Calculated properties

SiO₂(101) (α-cristobalite, 4.9 single silanols/nm²), band of the symmetric C-H stretch of CH3 bonded to N (2 modes per cell) at the reacting site before the step O-Hf(C5H5)(NMe2)(OH)* + H2O → O-Hf(C5H5)(OH)2* + HNMe2 (earlier: HfCp(NMe2)3 binds at O-H and loses NMe2 as HNMe2, then H2O replaces the grafted group's NMe2 with OH, releasing HNMe2), simulation cell of 1.6 nm²
functional: r2SCAN+rVV10
remark: such values missed their lab check in r2SCAN+rVV10
harmonic freq. (intensity-weighted avg.): 2948 cm-1
anharmonic frequency (Morse estimate): 2819 cm-1
ω_harm (D in place of H): 2118 cm-1